Calculated properties

r2SCAN + T-matrix and Boltzmann transport gives a ruthenium-for-silicon substitution in 4H-SiC (4H, Si(h) site, neutral defects at 1×10²⁰ cm⁻³, 300 K, RTA) (remark: this method missed its lab check) a phonon frequency (below which 50% of the heat is carried) of 2.6 THz and a phonon mean free path (below which 50% of the heat is carried) of 1200 nm.